First-principles data

HfZr5C2N4 in Pm; r2SCAN; mean atomic volume: 12.3 Å³ per atom
trigonal VNbN2 in P3m1; MACE-MPA-0 (machine-learned potential) (remark: doubtful: it relaxed to a cell whose proportions differ from the given one's by over 8%); incompressibility: 177 GPa
RbAgHfTe3 in P21/m, (001) surface, 10.0 Å film; PBE; electron affinity χ: 4.16 eV
tetragonal GaZn2Zr in P4/mmm, neutral Zn-on-Ga antisite defect, supercell size: 32 atoms; PBEsol; density of states within about 0.4 eV of the Fermi energy: 0.359 states/eV per atom
orthorhombic NbPSe(001) surface in Immm, 12.4 Å thick layer; PBEsol; density of states within about 0.2 eV of the Fermi energy: 0.413 states/eV per atom
monoclinic Cd2MgC3N6 in C2/m; LDA (remark: doubtful: it includes the strain energy of another functional's geometry); ΔH_mix relative to MgCN2 (R-3m) and CdCN2 (R-3m): 2.276 meV per atom
tetragonal Co2ThAs2(100) surface in P4/nmm, 6.2 Å thick layer; PBEsol; net spin moment: 0.07 μB per atom
cubic BiTaK2O6 in Fm-3m; WC; mean atomic volume: 13.8 Å³ per atom